{"compound": "BaCdTe2", "space_group": "No. 140", "system": "Sb_Te", "method": "the study of a defect (r2SCAN+rVV10, against HSE06's band edges, with one trapped carrier's self-interaction removed)", "ΔHf of the defect at EF = E_VBM + Eg/2 in its most favorable growth limit [eV]": 0.81}
{"compound": "AgAs2LaMg", "space_group": "No. 156", "system": "H_i", "method": "the study of a defect (r2SCAN+rVV10, against HSE06's band edges)", "ΔHf of the defect at EF = E_VBM + Eg/2 in its most favorable growth limit [eV]": 1.12}
{"compound": "La3Mg4Se12Te4Y5", "space_group": "No. 6", "system": "Ca_Y", "method": "the study of a defect (r2SCAN, against HSE06's band edges, with one trapped carrier's self-interaction removed)", "ΔHf of the defect at EF = E_VBM + Eg/2 in its most favorable growth limit [eV]": 0.40}
{"compound": "B6AsP5", "space_group": "P3m1", "system": "interstitial H", "method": "the study of a defect (r2SCAN, against HSE06's band edges)", "ΔHf of the defect at EF = E_VBM + Eg/2 in its most favorable growth limit [eV]": 3.15}
{"compound": "Al2TeS4", "space_group": "I4/m", "system": "interstitial H", "method": "the study of a defect (r2SCAN, against HSE06's band edges)", "ΔHf of the defect at EF = E_VBM + Eg/2 in its most favorable growth limit [eV]": 1.57}
{"compound": "β-GeS2", "space_group": "No. 14", "system": "P_S", "method": "the study of a defect (r2SCAN+rVV10, against HSE06's band edges, with one trapped carrier's self-interaction removed)", "ΔHf of the defect at EF = E_VBM + Eg/2 in its most favorable growth limit [eV]": 1.15}
{"compound": "CsKNaBP2", "space_group": "P4/nmm", "system": "Be on B's site", "method": "the study of a defect (r2SCAN, against HSE06's band edges, with one trapped carrier's self-interaction removed)", "ΔHf of the defect at EF = E_VBM + Eg/2 in its most favorable growth limit [eV]": 0.49}
{"compound": "chalcopyrite N2SiZn", "system": "Ar_i", "method": "the study of a defect (r2SCAN, against HSE06's band edges)", "ΔHf of the defect at EF = E_VBM + Eg/2 in its most favorable growth limit [eV]": 10.72, "midgap interstitial formation energy E_form relative to the elemental phase [eV]": 10.72}
{"compound": "SrIrTlH6", "space_group": "F-43m", "system": "Na on Sr's site", "method": "the study of a defect (r2SCAN, against HSE06's band edges, with one trapped carrier's self-interaction removed)", "ΔHf of the defect at EF = E_VBM + Eg/2 in its most favorable growth limit [eV]": 0.39}
{"compound": "orthorhombic O3SnSr", "space_group": "No. 62", "system": "H_i", "method": "the study of a defect (r2SCAN, against HSE06's band edges)", "ΔHf of the defect at EF = E_VBM + Eg/2 in its most favorable growth limit [eV]": 0.16}
{"compound": "GeI2", "space_group": "No. 176", "system": "H_i", "method": "the study of a defect (r2SCAN+rVV10, against HSE06's band edges)", "ΔHf of the defect at EF = E_VBM + Eg/2 in its most favorable growth limit [eV]": 1.50, "H⁺ interstitial formation energy at the valence band edge [eV]": 1.31}
{"compound": "MoO6Sc2", "space_group": "No. 136", "system": "Cr_Sc", "method": "the study of a defect (r2SCAN, against HSE06's band edges)", "ΔHf of the defect at EF = E_VBM + Eg/2 in its most favorable growth limit [eV]": 0.20}
{"compound": "AlBO3", "space_group": "No. 15", "system": "Cl_i", "method": "the study of a defect (r2SCAN+rVV10, against HSE06's band edges)", "ΔHf of the defect at EF = E_VBM + Eg/2 in its most favorable growth limit [eV]": 10.04, "Cl_i formation energy (EF at midgap, elemental Cl reference) [eV]": 8.84}
{"compound": "GeHg4S6", "space_group": "No. 9", "system": "H_i", "method": "the study of a defect (r2SCAN+rVV10, against HSE06's band edges)", "ΔHf of the defect at EF = E_VBM + Eg/2 in its most favorable growth limit [eV]": 0.16}
{"compound": "SeTe", "space_group": "No. 1", "system": "Sb_Te", "method": "the study of a defect (r2SCAN+rVV10, against HSE06's band edges)", "ΔHf of the defect at EF = E_VBM + Eg/2 in its most favorable growth limit [eV]": 0.57}
{"compound": "rock salt CaO", "system": "Ag_i", "method": "the study of a defect (r2SCAN, against HSE06's band edges, with one trapped carrier's self-interaction removed)", "ΔHf of the defect at EF = E_VBM + Eg/2 in its most favorable growth limit [eV]": 6.48, "Ag_i formation energy (EF at midgap, elemental Ag reference) [eV]": 6.48}
{"compound": "AlInO3", "space_group": "No. 62", "system": "H_i", "method": "the study of a defect (r2SCAN, against HSE06's band edges)", "ΔHf of the defect at EF = E_VBM + Eg/2 in its most favorable growth limit [eV]": 0.63}
{"compound": "InLi3O3", "space_group": "No. 148", "system": "H_i", "method": "the study of a defect (r2SCAN+rVV10, against HSE06's band edges)", "ΔHf of the defect at EF = E_VBM + Eg/2 in its most favorable growth limit [eV]": -0.21}
{"compound": "Li4Mg3Zn9In4S20", "space_group": "P1", "system": "P on S's site", "method": "the study of a defect (r2SCAN+rVV10, against HSE06's band edges)", "ΔHf of the defect at EF = E_VBM + Eg/2 in its most favorable growth limit [eV]": 1.40}
{"compound": "O7Si3Sr", "space_group": "No. 4", "system": "H_i", "method": "the study of a defect (r2SCAN, against HSE06's band edges)", "ΔHf of the defect at EF = E_VBM + Eg/2 in its most favorable growth limit [eV]": 0.57}
{"compound": "AgAsS2", "space_group": "R-3", "system": "P on S's site", "method": "the study of a defect (r2SCAN, against HSE06's band edges)", "ΔHf of the defect at EF = E_VBM + Eg/2 in its most favorable growth limit [eV]": 1.58}
{"compound": "As26Ga27N", "space_group": "No. 1", "system": "H_i", "method": "the study of a defect (r2SCAN, against HSE06's band edges)", "ΔHf of the defect at EF = E_VBM + Eg/2 in its most favorable growth limit [eV]": 0.85}
{"compound": "α-quartz GeO2", "space_group": "No. 152", "system": "Cu_i", "method": "the study of a defect (r2SCAN, against HSE06's band edges, with one trapped carrier's self-interaction removed)", "ΔHf of the defect at EF = E_VBM + Eg/2 in its most favorable growth limit [eV]": 0.47, "Cu_i formation energy (EF at midgap, elemental Cu reference) [eV]": 0.47}
{"compound": "Cl2Cs2PdRb2Te2", "space_group": "No. 63", "system": "H_i", "method": "the study of a defect (r2SCAN+rVV10, against HSE06's band edges)", "ΔHf of the defect at EF = E_VBM + Eg/2 in its most favorable growth limit [eV]": 1.67}